Calculations on AlN (P63mc) (wurtzite structure, in shear on (0001) along [2-1-10], other stresses relaxed) with r2SCAN meta-GGA yield a strain perpendicular to the slip plane at a shear strain of 21% of 1.6 %, a strain perpendicular to the slip plane at a shear strain of 24.5% of 1.8 %, a strain perpendicular to the slip plane at a shear strain of 26.1% of 1.8 %, a strain perpendicular to the slip plane at a shear strain of 28% of 1.9 % and a strain perpendicular to the slip plane at a shear strain of 31.5% of 1.8 %.
Calculations on an ordered alloy with Ga substituting for 1 of 8 In atoms in InP (No. 216) (electrically neutral F-43m cell of In7GaP8, shear loading along [11-2] on (111), fully relaxed apart from the imposed shear) with r2SCAN meta-GGA yield a strain perpendicular to the slip plane at a shear strain of 1.4% of 0.0 %, a strain perpendicular to the slip plane at a shear strain of 3.5% of 0.0 %, a strain perpendicular to the slip plane at a shear strain of 7% of 0.0 %, a strain perpendicular to the slip plane at a shear strain of 10.5% of 0.0 %, a strain perpendicular to the slip plane at a shear strain of 14% of 0.0 % and a strain perpendicular to the slip plane at a shear strain of 17.5% of -0.2 %.
Calculations on SiC (No. 186) (4H polytype, pure shear stress on the (0001) plane in the [2-1-10] direction) with r2SCAN meta-GGA yield a strain perpendicular to the slip plane at a shear strain of 1.4% of 0.0 %, a strain perpendicular to the slip plane at a shear strain of 3.5% of 0.0 %, a strain perpendicular to the slip plane at a shear strain of 7% of 0.1 %, a strain perpendicular to the slip plane at a shear strain of 10.5% of 0.2 %, a strain perpendicular to the slip plane at a shear strain of 14% of 0.3 % and a strain perpendicular to the slip plane at a shear strain of 17.5% of 0.5 %.
Calculations on Al (No. 225) (sheared along [11-2] on the (111) plane with hydrostatic pressure held at 8 GPa, remaining stresses relaxed, stress and strain referenced to the hydrostatically compressed crystal) with r2SCAN meta-GGA (remark: past the first instability in r2SCAN) yield a strain perpendicular to the slip plane at a shear strain of 17.5% of 2.1 %, a strain perpendicular to the slip plane at a shear strain of 21% of 2.7 % and a strain perpendicular to the slip plane at a shear strain of 24.5% of 3.2 %.
Calculations on Cu (No. 225) (isotropic in-plane tensile strain, (111) orientation, out-of-plane lattice spacing optimized) with r2SCAN meta-GGA yield a through-thickness strain at 0.8% equibiaxial strain of -0.6 %, a through-thickness strain at 2% equibiaxial strain of -1.4 %, a through-thickness strain at 4% equibiaxial strain of -2.9 %, a through-thickness strain at 6% equibiaxial strain of -4.4 %, a through-thickness strain at 8% equibiaxial strain of -6.0 % and a through-thickness strain at 10% equibiaxial strain of -7.6 %.
With r2SCAN meta-GGA, we obtain for an ordered alloy with Ge on 1 of 32 Si sites in Si (Fd-3m) (neutral Si31Ge cell of symmetry I-43m, in shear on (111) along [11-2], other stresses relaxed) a strain perpendicular to the slip plane at a shear strain of 21% of 0.1 %, a strain perpendicular to the slip plane at a shear strain of 24.5% of 0.0 %, a strain perpendicular to the slip plane at a shear strain of 28% of -0.3 %, a strain perpendicular to the slip plane at a shear strain of 31.5% of -0.6 %, a strain perpendicular to the slip plane at a shear strain of 33.2% of -0.8 % and a strain perpendicular to the slip plane at a shear strain of 34.1% of -0.9 %.
Calculations on La2O3 (No. 164) (A-type structure, in shear on (0001) along [-12-10], other stresses relaxed) with r2SCAN meta-GGA (remark: the indices depend on the axes' setting, which may be turned 180° about c from the usual one) yield a strain perpendicular to the slip plane at a shear strain of 1.4% of 0.0 %, a strain perpendicular to the slip plane at a shear strain of 3.5% of 0.2 %, a strain perpendicular to the slip plane at a shear strain of 7% of 0.8 %, a strain perpendicular to the slip plane at a shear strain of 10.5% of 1.8 %, a strain perpendicular to the slip plane at a shear strain of 14% of 3.0 % and a strain perpendicular to the slip plane at a shear strain of 17.5% of 4.4 %.
With r2SCAN meta-GGA, we obtain for ZnO (P63mc) (wurtzite structure, in shear on (0001) along [1-100], other stresses relaxed) a strain perpendicular to the slip plane at a shear strain of 21% of 0.5 %, a strain perpendicular to the slip plane at a shear strain of 24.5% of 0.5 %, a strain perpendicular to the slip plane at a shear strain of 28% of 0.4 %, a strain perpendicular to the slip plane at a shear strain of 31.5% of 0.4 %, a strain perpendicular to the slip plane at a shear strain of 35% of 0.4 % and a strain perpendicular to the slip plane at a shear strain of 38.5% of 0.4 %.